Computed values

1. BaF3 [P21/m]: r²SCAN bulk modulus K 50 GPa
2. monoclinic C3H3AgN2O3S [No. 14]: r2SCAN+rVV10 bulk modulus K 35 GPa
3. monoclinic ZrTi5N6 [No. 12]: r²SCAN bulk modulus K 284 GPa
4. triclinic BaCuIrO5 [No. 2]: r²SCAN bulk modulus K 68 GPa
5. La4CuGa12 [Im-3m]: r²SCAN bulk modulus K 71 GPa
6. monoclinic BaAg2PdF6 [No. 12]: r²SCAN bulk modulus K 59 GPa
7. tetragonal Co2RuGaC [No. 123]: r²SCAN bulk modulus K 226 GPa
8. tetragonal LaYAg2 [No. 123]: r²SCAN bulk modulus K 63 GPa
9. Ba5AuAs [P21/m]: r2SCAN+rVV10 bulk modulus K 11 GPa
10. SrMgVF6 [P-31c]: r2SCAN+U bulk modulus K 73 GPa
11. monoclinic barium orthoborate (Ba3(BO3)2) [No. 12]: r²SCAN bulk modulus K 61 GPa
12. trigonal LaGa2Si2 [No. 164]: r²SCAN bulk modulus K 73 GPa
13. VMoB3 [Cmcm]: r²SCAN bulk modulus K 308 GPa
14. tetragonal Ba3CoO5 [No. 140]: r2SCAN+U bulk modulus K 78 GPa
15. monoclinic Zr3Ga3Al [No. 12]: r²SCAN bulk modulus K 120 GPa
16. orthorhombic LaSiBi [No. 63]: r2SCAN+rVV10 bulk modulus K 42 GPa
17. Ca2(SO3)2·H2O [Pbcn]: r²SCAN bulk modulus K 57 GPa
18. Sc2AuZn2 [I4mm]: r²SCAN bulk modulus K 96 GPa
19. cubic Hg2Nb2O7 [No. 227]: r²SCAN bulk modulus K 168 GPa
20. monoclinic C11H9NO4 [No. 4]: r2SCAN+rVV10 bulk modulus K 14 GPa
21. monoclinic silver antimonate (AgSbO3) [No. 12]: r²SCAN bulk modulus K 99 GPa
22. rhombohedral La8Rh3IrAu4 [No. 166]: r²SCAN bulk modulus K 64 GPa
23. hexagonal Na6MnS4 [No. 186]: r²SCAN bulk modulus K 33 GPa
24. hexagonal LaNiZn4 [No. 187]: r²SCAN bulk modulus K 92 GPa
25. rhombohedral Ba2Zr7O16 [No. 148]: r²SCAN bulk modulus K 187 GPa
26. tetragonal Pd5Cu2Au [No. 139]: r²SCAN bulk modulus K 176 GPa
27. Ca8AgGa2 [C2/m]: r²SCAN bulk modulus K 26 GPa
28. hexagonal Sc2ZrB6 [No. 191]: r²SCAN bulk modulus K 212 GPa
29. orthorhombic Zr3Mn4Ge4 [No. 71]: r²SCAN bulk modulus K 110 GPa
30. orthorhombic YCo2GeC [No. 63]: r²SCAN bulk modulus K 152 GPa
31. NbCoIrGa [I-4m2]: r²SCAN bulk modulus K 241 GPa
32. V5Al4 [I4/mmm]: r²SCAN bulk modulus K 129 GPa